Computed values

formula & symmetry & case & method & remark & result \\
\hline
amorphous Al2O3 with 7.2 OH per nm² & - & reaction [C4H10O3P]* + Mo(CO)6 → [C4H10O3P]Mo(CO)5* + CO at a full inhibitor layer of butylphosphonic acid (bound by BuPO3H2 + OH* → PC4H10O3* + H2O; 5.4 per nm²), less one molecule per cell,, 1.11 nm² cell & rev-vdW-DF2//r2SCAN+rVV10 & not checked against measurements; one patch of a glass that a learned potential made; the reference layer relaxed to a lower form; the slab has a lower form & reaction energy (from the separated reactants to the adsorbed products) 1.38 eV; reaction energy (from the separated reactants to the separated products) 1.39 eV \\
oxygen-deficient, strontium-doped ZrO2 in the polar Pca21 structure (compensating vacancies on 3.12% of O sites, dopants on 6.25% of cation sites and filling adjacent cation layers one by one along the c axis) & - & stress-free Zr30Sr2O62 cell, monodomain, 1 = long axis, 3 = polarization direction with fluorite as the nonpolar reference & HSE & not checked against measurements; functionals disagree widely & piezoelectric constant d33 0.0 pm/V; piezoelectric constant d33,f of a clamped film (along c) -2.12 pm/V \\
(100) HfF4 & - & reaction Hf* + 4 F* + 2 H2(g) → Hf vacancy + HfH2F2(g) + 2 HF(g) at a top Hf atom (originally bonded to 6 F), A = 1.52 nm² per surface cell & ωB97M-V//r2SCAN+rVV10 & r2SCAN+rVV10 missed its lab check on which materials etch & overall reaction energy per atom removed 7.88 eV \\
Si & Fd-3m & cleavage through a sheet of interstitial H in the (111) plane, 7.8 H per nm² or 1 per primitive cell of the plane, neutral cell, cut between atomic planes 2.36 Å apart & r2SCAN+rVV10 on r2SCAN geometries & not checked against measurements; the guests' form in the crystal is probably only metastable & change in the relaxed work of separation per H atom (its segregation energy from the crystal to the new surface, negative if it embrittles) -2.48 eV; relative change in the relaxed work of separation (from the pure crystal's) -91.1 %; relaxed work of separation (both faces together) 0.303 J/m² \\
amorphous InGaZnO4 & - & Zn atom (neighbours O at 1.93, 1.99 and 2.09 Å; H at 1.68 Å; nearest metal Ga at 3.09 Å; 1.68 Å from the defect) at interstitial H (charge -1; as H on metal; nearest metals Zn at 1.7 Å, Ga at 1.7 Å, Zn at 2.7 Å, Ga at 3.2 Å and Ga at 3.2 Å) & r²SCAN & not checked against measurements; a learned potential made the glass; usually not the lowest form at this charge; without the cell's charged background, about 0.2 eV higher per unit of positive charge; with the core hole its sign may differ & initial-state Zn 1s binding-energy shift (relative to its element's mean in the defect-free film) 0.21 eV; initial-state Zn 1s binding-energy shift (relative to the same atom without the defect) 0.07 eV \\
CO2(ads) → CO(ads) + O(ads) on Al-terminated γ-TiAl(110) & - & - & rev-vdW-DF2 & not checked against measurements & reaction energy (each species adsorbed separately) -1.71 eV \\
He + B system (two neutral atoms in free space) & - & lowest electronic state obtained, classical binary collision, repulsive part of the potential only, energy in the centre-of-mass frame & scalar-relativistic PBE0 & not checked against measurements & momentum-transfer cross section (at 100 eV) 0.569 Å²; momentum-transfer cross section (at 300 eV) 0.222 Å²; momentum-transfer cross section (at 1000 eV) 0.0548 Å² \\
Ti5Si3 & P63/mcm & Ti vacancy, the 4d Ti site & PBEsol + dilute-defect thermodynamics & not checked against measurements & effective formation energy at low temperature (stoichiometric crystal) 2.84 eV \\
SiN* → N* + Si* on Al/Ir-terminated IrAl(110) & - & - & harmonic transition-state theory on optB88-vdW//rev-vdW-DF2 & the same calculation in rev-vdW-DF2 missed its lab check on barriers & log10 of the forward rate constant in s⁻¹ (200 °C) 5.6; log10 of the forward rate constant in s⁻¹ (300 °C) 6.9; log10 of the forward rate constant in s⁻¹ (400 °C) 7.8; log10 of the backward rate constant in s⁻¹ (300 °C, per site at unit coverages) 8.7 \\
a free-standing (011) film of 8 cation layers cut from monoclinic (P21/c) HfO2 & - & with 4 H2O taken up on each face per 37 Å² cell & LDA on r2SCAN+rVV10 geometries & not checked against measurements; some molecules are loosely bound and turn easily; sensitive to the arrangement of H & magnitude of the difference between its faces' vacuum levels 0.01 eV \\
a-SiO2 (4.1 OH/nm²) & - & reaction [CH2O3S]H* + RuO4 → [CH2O3S]ORuO2(OH)* at a full inhibitor layer of methanesulfonic acid (bound by MeSO3H + OH* → CH3SO3* + H2O; 3.4 per nm²), slab cell with a surface area of 1.45 nm² & HSE06-D3(BJ)//r2SCAN+rVV10 & not checked against measurements; one patch of a glass that a learned potential made; the slab has a lower form & reaction energy (from the separated reactants to the adsorbed products) -1.91 eV \\
hydroxylated (-111) surface of monoclinic ZrO2 with 4.5 bridging OH groups per nm² & - & C atom (in C12H33HfN4; bonded to 2 H, N and C; one of 4 alike) of reacted Hf(NEtMe)4 (turned into C12H33HfN4 (with H from the slab, on O and Zr)), at a coverage of 0.75/nm² & HSE06 ΔSCF on r2SCAN+rVV10 geometries & not checked against measurements; other products may be lower & core-level C 1s binding-energy shift (relative to C bonded to 2 H, N and C in gaseous Hf(NEtMe)4) -0.43 eV \\